Computed values

Compound & System & Functional & Remark & Result \\
\hline
a-In–Ga–Zn–O with cation ratio In:Ga:Zn = 2:2:1 & Ga atom (bonded to 4 O at 1.81 to 1.95 Å), quenched, defect-free, sample ID 6 & r²SCAN with semicore states & such values missed their lab check; a learned potential made the glass & ⁷¹Ga NMR quadrupolar coupling parameter C_Q -22.5 MHz \\
amorphous InGaZnO4 of low density (5.24 g/cm³) & Ga atom (bonded to 4 O at 1.83 to 1.93 Å), defect-free, quenched sample 8 & LAK on r²SCAN geometries & such values missed their lab check; a learned potential made the glass & ⁷¹Ga NMR quadrupolar coupling parameter C_Q -11.3 MHz \\
amorphous Ga$_{2}$O$_{3}$ & Ga atom (neighbours O at 1.92, 1.97, 1.97, 1.99 and 2.05 Å; H at 1.72 Å; nearest metal Ga at 2.69 Å; 1.72 Å from the defect) at interstitial H (charge -1; as H on metal; nearest metals Ga at 1.7 Å, Ga at 1.8 Å, Ga at 2.6 Å, Ga at 3.2 Å and Ga at 3.4 Å) & HSE06 on r²SCAN geometries & such values missed their lab check; a learned potential made the glass; usually not the lowest form at this charge & ⁷¹Ga NMR quadrupolar coupling parameter C_Q 6.7 MHz; asymmetry η$_{Q}$ of the quadrupole coupling tensor 0.72 \\
a-In–Ga–Zn–O with cation ratio In:Ga:Zn = 1:3:2 & Ga atom (bonded to 4 O at 1.81 to 1.89 Å) (the higher in coupling of 2 such), quenched, defect-free, sample ID 4 & HSE06 on r²SCAN geometries & such values missed their lab check; a learned potential made the glass & ⁷¹Ga NMR quadrupolar coupling parameter C_Q 19.8 MHz \\
a-Ga-Zn-O (cation ratio Ga:Zn = 5:1) & Ga atom (bonded to 4 O; 3.25 Å from the defect) at an O vacancy (charge +2; the missing O was bonded to 3 Ga and 1 Zn; nearest metals Ga at 2.1 Å, Ga at 2.3 Å, Ga at 2.8 Å, Zn at 2.9 Å and Ga at 3.1 Å) & r2SCAN & such values missed their lab check; a learned potential made the glass; includes a lasting rearrangement of the glass; the sign means little, as η is near 1 & ⁷¹Ga NMR quadrupolar coupling parameter C_Q -22.2 MHz; asymmetry η$_{Q}$ of the quadrupole coupling tensor 0.93 \\
a-In–Ga–Zn–O with cation ratio In:Ga:Zn = 3:1:2 & Ga atom (bonded to 4 O; 2.35 Å from the defect) at interstitial H (charge -1; as a hydroxyl; nearest metals Ga at 2.4 Å, In at 2.6 Å, In at 2.7 Å, Zn at 3.3 Å and In at 3.6 Å) & HSE06 on r²SCAN geometries & such values missed their lab check; a learned potential made the glass; it may ionize in a larger cell; metals trap two of the electrons, and in HSE06 such forms are almost never as stable as charge +1 & ⁷¹Ga NMR quadrupolar coupling parameter C_Q -19.0 MHz \\
a-In-Ga-O (cation ratio In:Ga = 1:5) & Ga atom (bonded to 4 O; 3.45 Å from the defect) at interstitial H (charge -1; as H on metal; nearest metals Ga at 1.6 Å, In at 2.5 Å, Ga at 3.0 Å, Ga at 3.2 Å and Ga at 3.5 Å) & HSE06 on r²SCAN geometries & such values missed their lab check; a learned potential made the glass; usually not the lowest form at this charge & ⁷¹Ga NMR quadrupolar coupling parameter C_Q -12.9 MHz \\